## wurtzite CoO(0001) with 5.7 bridging OH per nm² (a model of cobalt's native oxide) versus amorphous SiO2 with 4.1 OH per nm², initial uptake of bis(cyclopentadienyl)ruthenium with no inhibitor, precursor at 10 Pa
transition-state theory on optB88-vdW//r²SCAN+rVV10 (no better than guessing on published processes) results
remark: r2SCAN+rVV10 missed its lab check on sticking probabilities; first steps on ideal surfaces, not a film's selectivity; one patch of a glass that a learned potential made; the slab has a lower form; this approach missed its lab check on selectivity; this method nearly closes the oxide's gap; uptake on oxidised Co is rough
log10 of the uptake rate on oxidised Co over that on SiO2 at 150 °C: 10.6
log10 of the uptake rate on oxidised Co over that on SiO2 at 250 °C: 8.1
log10 of the uptake rate on oxidised Co over that on SiO2 at 350 °C: 6.3